Calculated properties

Formula & Space group & Method & Calculated electronic band gap [eV] \\
\hline
C13H13F3N2O4S & P-1 & r2SCAN+rVV10 & 3.0 \\